DFT results

shorted metal-ferroelectric-metal structure of Pca2_1 Hf0.5Zr0.5O2(001) with Ti-terminated TiN(111) as top and bottom electrodes, 8 cation planes thick, ordered alloy, rock-salt TiN strained to fit the film, abrupt single-domain model, polarization counted from cubic fluorite, with 1 O removed for each outermost cation at its top interface, polarized away from the top interface, planes counted from the interface that the polarization points away from
functional: r²SCAN+rVV10
remark: not checked against measurements; the film became distorted at an interface
N(EF) in cation plane 1: 0.48 per eV per cation
N(EF) in cation plane 2: 0.027 per eV per cation
N(EF) in cation plane 3: 0.0031 per eV per cation
N(EF) in cation plane 4: 0.00033 per eV per cation
N(EF) in cation plane 5: 0.00087 per eV per cation
N(EF) in cation plane 6: 0.013 per eV per cation

polar Pca2_1 Hf0.5Zr0.5O2(111) slab between the (0001) faces of two ruthenium electrodes shorted together, 6 cation planes thick, ordered alloy, hcp Ru strained to fit the film, abrupt single-domain model, polarization counted from cubic fluorite, polarized from bottom to top, with one added O atom just above cation plane 1 from the bottom (by its place in the cubic fluorite), one per 45 Å², neutral cell, planes counted from the interface that the polarization points away from
functional: r²SCAN+rVV10
remark: not checked against measurements; the defect is spread over several sites
N(EF) in cation plane 1: 0.018 per eV per cation
N(EF) in cation plane 2: 0.00096 per eV per cation
N(EF) in cation plane 3: 6e-05 per eV per cation
N(EF) in cation plane 4: 0.00028 per eV per cation
N(EF) in cation plane 5: 0.0054 per eV per cation
N(EF) in cation plane 6: 0.11 per eV per cation